DFT results

r²SCAN+rVV10 predicts that ordered FeI2.5Br0.5 (Cm) (remark: doubtful) has a m_e* of 1.62 m₀.

HSE06+D3(BJ) predicts that C10H12N2 (P21/c) (at p = 1.5 GPa) has a m_e* of 1.17 m₀.

LDA predicts that AlBiO3 (R3m) has a m_e* of 0.32 m₀.

r²SCAN predicts that Hg2Pb2SeTe3 (P-4m2) (remark: doubtful: two programs disagree under PBEsol) has a m_e* of 0.36 m₀.

GGA-PBEsol predicts that Mg2As2O7 (P-1) has a m_e* of 0.41 m₀.

MVS predicts that SnLa2Br2 (P-3m1) has a m_e* of 0.34 m₀.

rev-vdW-DF2 gives Ca4Sb2S (I4/mmm) a m_e* of 0.28 m₀.

rev-vdW-DF2 predicts that ordered PbS0.5Se0.5 (P4mm) (remark: doubtful: the gap is so narrow that the bands may be inverted) has a m_e* of 0.19 m₀.

r²SCAN+D4 predicts that C4H6N4O3S2 (P-1) has a m_e* of 2.99 m₀.

r²SCAN predicts that ZrCs2ClBr5 (I4mm) (remark: doubtful) has a m_e* of 1.75 m₀.

HSE gives AuLiF2 (R-3m) a m_e* of 1.11 m₀.

GGA-PBEsol predicts that ZnNaAs (P63/mmc) has a m_e* of 0.05 m₀.

GGA-PBEsol gives ZrGeSiN4 (Imma) (biaxially strained by +1% in the (001) plane) (remark: doubtful: the gap is so narrow that the bands may be inverted) a m_e* of 0.37 m₀.

rev-vdW-DF2 predicts that phosphorus trifluoride (P63) (at p = 4 GPa) has a m_e* of 1.68 m₀.

rev-vdW-DF2 gives demicheleite-(Br) (bismuth sulfobromide) (Pnma) a m_e* of 0.38 m₀.

GGA-PBEsol gives ScAuO2 (R-3m) (remark: doubtful) a m_e* of 0.36 m₀.

r²SCAN gives CaSr2NAs (P4/mmm) a m_e* of 0.17 m₀.

HSE gives CaLi2GeSe4 (I-42m) a m_e* of 0.36 m₀.

r²SCAN+rVV10 gives C4H3RuO4P (Cc) (remark: doubtful) a m_e* of 4.23 m₀.

HISS predicts that C2H7N3O2 (P-1) (at p = 1 GPa) has a m_e* of 2.81 m₀.

r²SCAN gives gallium diiodide (Cm) a m_e* of 1.03 m₀.

GGA-PBEsol gives AlNa2H5 (P4/mmm) a m_e* of 0.43 m₀.

r²SCAN predicts that Sn2Pb3SSe4 (R3m) (remark: doubtful: the gap is so narrow that the bands may be inverted) has a m_e* of 0.11 m₀.

r²SCAN+D3(BJ) predicts that Al2Cd2Te4Se (P-3m1) has a m_e* of 0.32 m₀.

GGA-PBEsol predicts that Ti3Pt3Ge2Si (Imm2) (remark: doubtful) has a m_e* of 0.53 m₀.

mBJ predicts that WV2HfO10 (P4) (remark: doubtful) has a m_e* of 1.38 m₀.

r²SCAN+D3(BJ)-ATM predicts that C5H6N2O4 (P-1) (at 6 GPa) (remark: doubtful) has a m_e* of 2.32 m₀.

WC predicts that wolframite indium tantalate (biaxially strained by +2% in the (010) plane) has a m_e* of 1.01 m₀.

GGA-PBEsol gives K3AsP2 (C2/c) a m_e* of 1.50 m₀.

GGA-PBEsol gives Na3Ba3Sb2Bi (P-62m) (+3.6% shear strain between [11-20] and [0001]) a m_e* of 0.17 m₀.

r²SCAN gives GaScLi2Se2Te2 (P1) (remark: doubtful) a m_e* of 0.76 m₀.

r²SCAN+rVV10 gives C22H24Te4 (P-1) (remark: doubtful) a m_e* of 3.97 m₀.